Calculations on a Ga atom (bonded to 6 O at 1.94 to 2.18 Å) in glassy InGaZnO4 (defect-free, quenched sample 7) with DFT-r2SCAN (remark: such values missed their lab check; a learned potential made the glass) yield a quadrupole coupling C_Q of ⁷¹Ga of 13.1 MHz and a field-gradient asymmetry η of 0.73.